First-principles data

crystal	space group	case	functional	result
Ba3SrAg4Se6	Cm	-1.5% biaxial strain in the (100) plane	HSE06	maximum first-shell bond length around strontium 3.195 angstrom; ε⊥ (normal to the (100) plane) 1.331 %
Sr2Ta2O7	Cmcm	-	r2SCAN	maximum first-shell bond length around strontium 2.856 angstrom
orthorhombic strontium zirconate	No. 62	-	r2SCAN	maximum first-shell bond length around strontium 2.905 angstrom
SrCa5O6	C2/m	-0.5% biaxial strain in the (001) plane	r2SCAN	maximum first-shell bond length around strontium 2.495 angstrom; ε⊥ (normal to the (001) plane) 0.298 %